Crystal; Space group; Case; Method; Remark; Result
C6H14Se5; No. 5; pressure: 3 GPa; HSE06+D3; -; theoretical minimum direct band gap 4.075 eV
NTe; No. 63; relaxed from P21/c; DFT-r2SCAN; doubtful: it includes the strain energy of another functional's geometry; relative energy E_rel (reference: Cmcm structure) 0.36 meV per atom
Fe2Ni2PdPt2; No. 12; -; DFT-PBEsol; -; ΔE_f -0.11 eV/atom
BiCoHf3; No. 11; -; DFT-PBEsol; without LO-TO splitting; ω_max(Γ) 303 cm-1
Al2AuCuS4; No. 82; pressure: 2 GPa; DFT-PBEsol; -; m_e* 0.19 m0
CSr3; No. 67; pressure: 2 GPa; DFT-PBEsol; -; mean atomic volume 30.8 Å³/atom
AlNi7; No. 139; -; SevenNet-l3i5 (machine-learned potential); without LO-TO splitting; ω_max(Γ) 312 cm-1
C2H12Ga2N2; P21/c; at 2 GPa; HSE06+D3; -; theoretical bandgap 5.93 eV